DFT results

When a C_i center in Ba2Hf3O8 (C2/m) is calculated with DFT-r2SCAN (remark: with one O atom pushed out of its site), the C binding energy (one added atom) is -4.42 eV and the ΔV on adding one C atom is 9.0 Å3.

When the (3-2-12) surface of Sr6CaZr(BO3)6 (R-3) is calculated with DFT-r2SCAN (remark: about 1.8 eV less on a face of like energy), the electron affinity at the semilocal level is 1.32 eV and the semi-local DFT ionization potential (IP) is 6.19 eV.

We ran r²SCAN+U on double perovskite LiLa2MoO6 and found that its calculated band gap is 1.3 eV.

We ran DFT-HSE06 on Ba(BF4)F (Pmn2_1) and found that its calculated direct gap Eg^dir is 10.22 eV.

When Ta2CoB2 (P4/mbm) is calculated with DFT-r2SCAN (remark: the magnetic order is undecided), the net spin moment is 0.0 Bohr magnetons per atom.

When Nb4Ga2C (F-43m) is calculated with DFT-r2SCAN, the density is 8.19 g/cm³, the energy relative to competing phases is 49 meV/atom, the cohesive energy (E_coh) is 6.07 eV per atom and the total density of states (TDOS) at EF is 0.30 per eV per atom.

We ran r²SCAN+rVV10 on La4Ni2Ru (I-42d) and found that its formation energy per atom is -0.2 eV per atom.

When K5GeAs3 (Pnma) is calculated with DFT-r2SCAN, the cell volume per atom is 33 Å³/atom.

When the (111) surface of HfTi2Ge (Cmcm) is calculated with DFT-r2SCAN, the electron work function is 4.1 eV.

We ran r²SCAN+D4 on the (0001) surface of TaMoSe2S2 (P-6m2) and found that its surface energy is 0.2 J/m^2.

When ZnSnAsP (I2_12_12_1) is calculated with DFT-HSE06, the calculated direct gap Eg^dir is 1.20 eV.

We ran DFT-r2SCAN on the (131) surface of Sr5LaO6 (C2/m) and found that its surface energy is 0.5 J/m^2.

We ran DFT-r2SCAN on the (105) surface of Ta2Sn (I4/mmm) and found that its surface energy is 1.9 J/m^2.

We ran r²SCAN+rVV10 on GaAl4Sb5 (Imm2) and found that its modulus of rigidity is 33 GPa and its Young's modulus of elasticity is 82 GPa.

When the (112) surface of ScCu6Si2 (P4/mmm) is calculated with DFT-r2SCAN, the energy of hydrogen adsorption with the regularized-restored SCAN (r²SCAN) functional is -0.43 eV, the energy of oxygen adsorption with the regularized-restored SCAN (r²SCAN) functional is -1.08 eV and the r2SCAN-calculated ΔΔE_ads(H − O) is 0.65 eV.

When CePd2Si2 (I4/mmm) is calculated with DFT-r2SCAN, the K0 is 127 GPa.